DFT results

At the DFT-r2SCAN level, UMoB4 in #55 shows a Fermi-level DOS including spin-orbit effects of 0.46 per eV per atom.

At the DFT-r2SCAN level, PdPt7Bi2As2 in I4/mmm shows a Fermi-level DOS including spin-orbit effects of 0.54 per eV per atom.

At the DFT-r2SCAN level, BiAuOS in C2/m shows a Fermi-level DOS including spin-orbit effects of 0.02 per eV per atom.

According to DFT-r2SCAN, ZrTaCu2Ge4 in #99 has a Fermi-level DOS including spin-orbit effects of 0.18 per eV per atom.

According to DFT-r2SCAN, LiSrNp2O8 in #12 has a Fermi-level DOS including spin-orbit effects of 0.58 per eV per atom.

According to DFT-r2SCAN, WPt4 in #87 has a Fermi-level DOS including spin-orbit effects of 0.80 per eV per atom and a SOC-corrected cohesive energy of 5.89 eV atom⁻¹.

At the r2SCAN+rVV10 level, La4SnAs2 in #122 shows a Fermi-level DOS including spin-orbit effects of 0.89 per eV per atom.

According to r2SCAN+rVV10, Na3InPu3Se8 in #166 has a Fermi-level DOS including spin-orbit effects of 0.76 per eV per atom.

At the DFT-r2SCAN level, VPt8Ga2 in C2/m shows a Fermi-level DOS including spin-orbit effects of 0.77 per eV per atom.

According to DFT-r2SCAN, CeIr3 in #194 has a Fermi-level DOS including spin-orbit effects of 0.85 per eV per atom.

At the DFT-r2SCAN level, TaAlGe in #22 shows a Fermi-level DOS including spin-orbit effects of 0.29 per eV per atom.

At the r2SCAN+rVV10 level, Sr2PtP in #11 shows a Fermi-level DOS including spin-orbit effects of 0.51 per eV per atom.

According to DFT-r2SCAN, La4Pt2Au3 in P-3m1 has a Fermi-level DOS including spin-orbit effects of 0.64 per eV per atom.

According to DFT-r2SCAN, MnPt2Au6 in C2/m has a Fermi-level DOS including spin-orbit effects of 0.30 per eV per atom.

According to DFT-r2SCAN, Ca2IrO4 in #142 has a Fermi-level DOS including spin-orbit effects of 0.22 per eV per atom and a SOC-corrected cohesive energy of 5.37 eV atom⁻¹.

At the DFT-r2SCAN level, CaMg3Ir in #11 shows a Fermi-level DOS including spin-orbit effects of 0.39 per eV per atom and a SOC-corrected cohesive energy of 2.94 eV atom⁻¹.

According to DFT-r2SCAN, CeAuSn in #194 has a Fermi-level DOS including spin-orbit effects of 0.30 per eV per atom.

According to DFT-r2SCAN, La6CuSn2 in P-62m has a Fermi-level DOS including spin-orbit effects of 0.76 per eV per atom.

According to DFT-r2SCAN, RhIrPt2 in #119 has a Fermi-level DOS including spin-orbit effects of 1.25 per eV per atom and a SOC-corrected cohesive energy of 5.47 eV atom⁻¹.

At the DFT-r2SCAN level, Hf3NiIr2ZnAl2 in #38 shows a Fermi-level DOS including spin-orbit effects of 0.56 per eV per atom and a SOC-corrected cohesive energy of 5.72 eV atom⁻¹.

At the DFT-r2SCAN level, AgBi2RuO8 in Cmmm shows a Fermi-level DOS including spin-orbit effects of 0.15 per eV per atom.

At the DFT-r2SCAN level, La2Ir4ZnP3 in #115 shows a Fermi-level DOS including spin-orbit effects of 0.44 per eV per atom and a SOC-corrected cohesive energy of 5.47 eV atom⁻¹.

According to DFT-r2SCAN, HfTi2Bi in #123 has a Fermi-level DOS including spin-orbit effects of 0.97 per eV per atom.

At the DFT-r2SCAN level, TiPtAl in #189 shows a Fermi-level DOS including spin-orbit effects of 0.37 per eV per atom and a SOC-corrected cohesive energy of 5.43 eV atom⁻¹.